{"formula": "ZnMgSe₂", "sg": "P3m1", "xc": "LDA", "directionally averaged hole effective mass (harmonic mean) [m_e]": 0.312}
{"formula": "AlGa₂NP₂(100)", "sg": "Imm2", "case": "3.6 Å film", "xc": "PET-MAD-S 1.6 (machine-learned potential)", "E_surf [J m⁻²]": 0.72}
{"formula": "wurtzite GaP(101̄0)", "case": "16.8 Å film", "xc": "PBE+D3(BJ)", "electron affinity χ [eV]": 3.81, "measured": "GaP (zincblende, F-43m): electron affinity = 3.8 eV (298 K)"}
{"formula": "PbCsCl₂F", "sg": "Cmmm", "xc": "GGA-PBE", "volume per atom [Å3/atom]": 32.6}
{"formula": "InScN₂(010)", "sg": "C2/m", "case": "4.9 Å film", "xc": "GGA-PBE", "average nearest-neighbor distance [Å]": 2.192, "film thickness t from the outermost nuclear positions [Å]": 3.399, "smallest interatomic separation [Å]": 2.041}
{"formula": "PtIrGeSi(100)", "sg": "Pmn2₁", "case": "5.4 Å film", "xc": "vdW-DF2", "WF [eV]": 4.77}
{"formula": "Sn₃Ge₂(100)", "sg": "P4/mbm", "case": "12.0 Å film", "xc": "GGA-PBE", "average nearest-neighbor distance [Å]": 2.923, "film thickness t from the outermost nuclear positions [Å]": 10.25, "smallest interatomic separation [Å]": 2.795}
{"formula": "Ba₂Sb(100)", "sg": "I4/mmm", "case": "7.9 Å film", "xc": "PET-OMAD-S (machine-learned potential)", "E_surf [J m⁻²]": 0.33}
{"formula": "SnGe₃Se₂Te₂(010)", "sg": "Cm", "case": "4.1 Å film", "xc": "LDA", "IP [eV]": 4.91}
{"formula": "AlIn₃Sb₄", "sg": "Cm", "xc": "GGA-PBE", "θD from the mean sound velocity [K]": 205.6}
{"formula": "SrAl2Si2", "sg": "P-3m1", "xc": "PET-OMat-S (machine-learned potential)", "E_f [eV/atom]": -0.28}
{"formula": "ilmenite-type TiNiO₃", "xc": "GGA-PBEsol", "calculated VBM–CBM gap [eV]": 0.82}